Computed values

monoclinic YZr4N4 (C2/m), (201) slab by r²SCAN+rVV10 => work function 3.00 eV
hexagonal ScHf3Zr2 (P-62m), (10-13) slab by DFT-r2SCAN => work function 3.56 eV
tetragonal LiRh3Zn4 (I4/mmm), (116) slab by DFT-r2SCAN => work function 4.16 eV
simple cubic antimony, (001) slab by r²SCAN+rVV10 => work function 4.26 eV [expt.: Sb (rhombohedral, R-3m): work function = 4.6 eV]
L12 AgAu3 (Pm-3m), (110) slab by DFT-r2SCAN => work function 4.83 eV
cubic HfZn (Pm-3m), (221) slab by DFT-r2SCAN => work function 3.99 eV
monoclinic BaAu2Bi2 (P21/m), (100) slab by DFT-r2SCAN => work function 3.83 eV
inverse perovskite Sc3InC, (310) slab by r²SCAN+rVV10 => work function 3.26 eV